First-principles data

PBEsol run on KAs₄O₆Cl in P6/mmm, #191 finished: lowest optical phonon frequency at Γ (imaginary shown as negative) = 11.55 cm-1
PET-OMat-S+D3(BJ) (machine-learned potential) run on YScInN₃ in P3m1, #156 finished: lowest optical phonon frequency at Γ (imaginary shown as negative) = 106.5 cm-1
GFN1-xTB (tight binding) run on rock-salt TiC in Fm-3m, +2.25% shear strain between [110] and [001] finished: lowest optical phonon frequency at Γ (imaginary shown as negative) = 374.2 cm-1
PBEsol run on Ga₂InAs₂Sb in I4̄m2, #119 finished: lowest optical phonon frequency at Γ (imaginary shown as negative) = 52.14 cm-1